Q: What does r²SCAN give for Al on Hf's site next to Sr on Hf's site in HfZrO4 (Pc) (an ordered alloy)?
A: The metastable charge-state transition level (−2/−3) referenced to the VBM is 0.88 eV.

Q: What does HSE06 give for the Ga_Al–Va_Al complex in AlN (remark: Ga_Al–v_Al can rearrange into a lower defect; v_Al can rearrange into a lower defect)?
A: The association energy (energy cost of separating the pair) for Fermi level at the valence band maximum is 0.01 eV, the association energy (energy cost of separating the pair) for Fermi level in the middle of the gap is 0.02 eV, the association energy (energy cost of separating the pair) for Fermi level at the conduction band minimum is 0.00 eV and the association energy (energy cost of separating the pair) for neutral defects is 0.01 eV.

Q: What does HSE06 give for the point defect Va_Cu in Cu3OPSe3 (Cm, No. 8) (crystallographic site 4b, atomic coordinates (0.17, 0.28, 0.59))?
A: The charge-state transition level (0/−1) referenced to the VBM is 0.06 eV and the charge-state transition level (0/−1) under the CBM is 1.21 eV.

Q: What does r²SCAN give for a (01-12)-oriented surface of Ca2Ir3O8 (R-3m, No. 166) (Ir-terminated, with O beneath and, on the other side, O-terminated, with O and Ca beneath)?
A: The mean specific surface energy is 1.36 J m-2 and the isotropic part of the mean tensile surface stress is -0.3 N/m.

Q: What does r2SCAN with HSE06 band edges give for the point defect C_O in tetragonal FOY?
A: The charge-state transition level (+4/+2) referenced to the VBM is 2.71 eV, the charge-state transition level (+4/+2) under the CBM is 3.92 eV, the charge-state transition level (+2/+1) referenced to the VBM is 3.07 eV, the charge-state transition level (+2/+1) under the CBM is 3.56 eV, the charge-state transition level (−1/−2) referenced to the VBM is 4.00 eV and the charge-state transition level (−1/−2) under the CBM is 2.63 eV.

Q: What does r2SCAN+rVV10 give for the neutral point defect Va_O in C2H5KN3O4PS (P-1, No. 2) (Wyckoff 2i, x = 0.39, y = 0.79, z = 0.92, oxygen-rich growth)?
A: The defect formation enthalpy ΔHf is 3.60 eV.

Q: What does r2SCAN with HSE06 band edges give for the point defect F_O in cordierite (Al4Mg2O18Si5) (8l Wyckoff site, x = 0.25, y = 0.54, z = 0)?
A: The charge-state transition level (+1/−1) referenced to the VBM is 5.11 eV and the charge-state transition level (+1/−1) under the CBM is 1.61 eV.

Q: What does r2SCAN+rVV10 give for the (10-4) surface of Sr2SiTe2S2 (P21/m) (ending in Sr0.5Te0.5 (out of Sr2SiTe2S2) over half a plane of Sr2SiTe2S2, Sr1.5SiTe1.5S2 (out of Sr2SiTe2S2) and Sr2SiTe2S2)?
A: The surface energy γ is 0.51 J m-2.